First-principles data

With r2SCAN meta-GGA, we obtain for Ti(CO3)2 (Pa-3) (temperature: 300, grain: 20) a κL along the highest-κ direction at room temperature (r2SCAN, BTE) of 1.27 W/(m K), an isotopically pure average lattice thermal conductivity at room temperature (r2SCAN, BTE) of 1.27 W/(m K), a relative weight of four-phonon processes in the scattering of heat-conducting phonons at room temperature (r2SCAN Boltzmann transport) of 37.0 %, a thermal-conductivity-weighted median phonon mean free path at room temperature from r2SCAN BTE calculations of 1.9 nm, a lattice thermal conductivity along the a axis at room temperature from the Boltzmann transport equation with r2SCAN of 1.27 W/(m K) and a lattice thermal conductivity along the b axis at room temperature (BTE, r2SCAN) of 1.27 W/(m K).
Calculations on AgAlGeSe₄ (I4̄, No. 82) with r2SCAN meta-GGA yield a magnetic moment of 0.00 μB per atom.
Calculations on Nb₂Sb₄O₁₁ (P1̄, No. 2) with r2SCAN meta-GGA yield a formation energy per atom of -2.00 eV per atom.
With r2SCAN meta-GGA, we obtain for a (010)-oriented surface of YZrGa₃ (Cmcm, No. 63) a WF of 4.74 eV.
With Boltzmann equation in the hybrid HSE06, we obtain for MgBe2Te3 (Cc) (temperature: 300) an orientationally averaged κph at room temperature from the BTE with HSE06 force constants of 16.15 W/(m K), a smallest principal value of the HSE06 BTE lattice thermal conductivity tensor at room temperature of 15.36 W/(m K), a κL anisotropy (max/min) at room temperature from the HSE06 phonon BTE of 1.09, an average phonon broadening relative to mode frequency at room temperature from the BTE with the HSE06 hybrid functional of 0.50 % and a relative coherence contribution to the lattice thermal conductivity at room temperature (BTE, HSE06) of 0.69 %.
With GGA-PBEsol, we obtain for a (111)-oriented surface of epsilon-FeSi (P2₁3, No. 198) (spin polarisation off) (remark: may be polar) a surface energy γ of 2.93 J/m².
With HSE06 with spin-orbit coupling, we obtain for InGeCl3 (R3c) a DOS effective mass of electrons in the n region of 3.89 m_e and a calculated Eg^dir − Eg of 0.05 eV.
With Boltzmann equation in the hybrid HSE06, we obtain for MgZrN₂ (R3̄m, No. 166) (temperature: 300) an orientation-averaged phonon thermal conductivity at room temperature calculated with the HSE06 hybrid functional of 16.6 W/(m K), a smallest principal value of the HSE06 BTE lattice thermal conductivity tensor at room temperature of 10.97 W/(m K), a κL anisotropy (max/min) at room temperature from the HSE06 phonon BTE of 1.77, an average phonon broadening relative to mode frequency at room temperature from the BTE with the HSE06 hybrid functional of 1.88 % and a relative coherence contribution to the lattice thermal conductivity at room temperature (BTE, HSE06) of 1.68 %.
With Boltzmann equation in r²SCAN, with Al's mass set to 69.7, we obtain for CaAl₉ZrO₁₅(BO₃) (P6₃/m, No. 176) (temperature: 300, mass of: Al, mass: 69.7) an off-diagonal share of the phonon thermal conductivity at room temperature from r2SCAN Boltzmann transport with one atomic species assigned a different mass of 15.20 %, a relative weight of four-phonon processes in the scattering of heat-conducting phonons at room temperature after changing the mass of one atomic species (r2SCAN Boltzmann transport) of 5.1 %, a mean free path above which phonons carry half of the heat at room temperature (Boltzmann transport equation, r²SCAN, altered mass for one element) of 53.1 nm, an a-axis lattice thermal conductivity κ_lat at room temperature with mass substitution on one element (r2SCAN, phonon BTE) of 4.86 W/(m K), a b-direction κph at room temperature from the Peierls–Boltzmann equation at the r²SCAN level, with one element assigned a different atomic mass of 4.86 W/(m K) and a κL along c at room temperature (r2SCAN BTE, mass of one atomic species changed) of 7.25 W/(m K).
With PET-MAD, by classical dynamics, we obtain for Lu₂O₂(CN₂) (P3̄m1, No. 164) (temperature: 1600) a mean CLTE, 300 K to 1600 K (MD, universal potential) of 10.3 ppm/°C.
Calculations on CuPt-ordered InSb₀.₅As₀.₅ with r²SCAN+rVV10 yield a formation energy per atom of -0.25 eV per atom.
With r²SCAN+rVV10, we obtain for KSc₅Se₈ (C2/m, No. 12) a cell volume per atom of 25.2 A^3/atom.